* the gas-phase dissociation SePhCl → SePh + Cl: CCSD(T)//ωB97X-D3(BJ) (remark: not checked against measurements) bond dissociation energy at 0 K 2.47 eV